Computed values

W2TiVS5Te3 [Cm] / PBE+D3(BJ) / calculated E_g: 0.00 eV
MnCoSi [Pnma], (001) surface, 6.8 Å film / DFT-PBEsol / calculated E_g: 0.00 eV
rutile HfO2 [P42/mnm], (001) surface, 6.4 Å film / DFT (LDA) / calculated E_g: 4.08 eV [experimental value: bulk HfO2 (phase not stated): band gap = 5.8 eV (approximate)]
(010)-oriented Mo2Nb surface [Fmmm], 9.0 Å film / DFT-PBE / calculated E_g: 0.00 eV